| Crystal | Space group | System | Method | Remark | Result |
|---|---|---|---|---|---|
| Ag3Cu2 | R-3m | Pb-on-Ag substitution (next to 12 Ag), substituted fraction x = 1/21 | DFT (PBEsol) | - | density of states within about 0.4 eV of the Fermi level 0.294 states/eV per atom |
| Sc3ZrSn2N2 | P3m1 | neutral missing N atom (next to 3 Sc and 3 Zr), 32-site supercell | HSE06 hybrid DFT | - | density of states within about 0.4 eV of the Fermi level 0.345 states/eV per atom |
| LaYOs4 | F-43m | - | r2SCAN meta-GGA | - | density of states within about 0.4 eV of the Fermi level 1.040 states/eV per atom |
| Au7Cd2Ga2 | C2/m | - | r2SCAN meta-GGA | - | density of states within about 0.4 eV of the Fermi level 0.285 states/eV per atom; highest zone-centre vibration of the computed cell 165.7 cm⁻¹ |
| CuAl2-type Ta2Ni | - | Ag-on-Ni substitution, substituted fraction x = 1/8 | HSE06 hybrid DFT | - | density of states within about 0.4 eV of the Fermi level 0.661 states/eV per atom |
| PtTiNb2S8 | P3m1 | Zr-on-Nb substitution (site 2 of 2), substituted fraction x = 1/8 | r2SCAN meta-GGA | - | density of states within about 0.4 eV of the Fermi level 0.339 states/eV per atom |
| Y3Au4Si4 | Immm | Ag substituting for Au (3-fold site), 12.5% Ag | HSE06 hybrid DFT | - | density of states within about 0.4 eV of the Fermi level 0.293 states/eV per atom |
| Rb2NaHgF6 | I4/m | - | HSE06 hybrid DFT | doubtful: the average over energy may be far from the value at the Fermi level itself, and can even change the other way | density of states within about 0.4 eV of the Fermi level 0.279 states/eV per atom |